We ran optB88-vdW//rev-vdW-DF2 on adsorbed MoHF5 on Mo(110) (remark: the same calculation in rev-vdW-DF2 missed its lab check; some starts fell apart, so it may be short-lived) and found that its reaction energy of formation from solid molybdenum, gaseous HF and gaseous H2 is -4.92 eV.
When self-trapped holes (a peroxide at charge +2) in amorphous InGaZnO4 of low density (5.53 g/cm³) (on atoms within a few Å of an O site at the top of the valence band, originally bonded to Ga at 1.95 Å, Zn at 1.97 Å, Zn at 2.04 Å, Zn at 2.08 Å, Fermi level at the conduction band minimum, against the perfect film) is calculated with DD-PBE0 (remark: a learned potential made the glass; not checked against measurements, and a related check on crystals missed; one site in one model), the energy of formation for charge state +2 is 4.03 eV.
We ran r2SCAN+rVV10//rev-vdW-DF2 on CH3C(C)CO adsorbed on Ru(0001) (remark: the same calculation in rev-vdW-DF2 missed its lab check) and found that its formation energy relative to CH4(g), H2O(g) and H2(g) is 3.83 eV.
We ran r2SCAN+rVV10//rev-vdW-DF2 on adsorbed CHC on Rh(111) (remark: the same calculation in rev-vdW-DF2 missed its lab check; the slab's lower magnetic state isn't used) and found that its energy of formation from CH4(g) and H2(g) is 2.57 eV.
We ran optB88-vdW//rev-vdW-DF2 on CCH2CH2CCCH2CHC adsorbed on Ir(211) precovered with 3.7 O per nm² (1.09 nm² cell) (remark: the same calculation in rev-vdW-DF2 missed its lab check on clean surfaces; the layer rearranges into a higher form than its reference, and a lower one may exist) and found that its energy of formation from CH4(g) and H2(g) is 7.80 eV and its ΔΔE_ads vs. clean surface (positive = weaker binding) is 1.53 eV.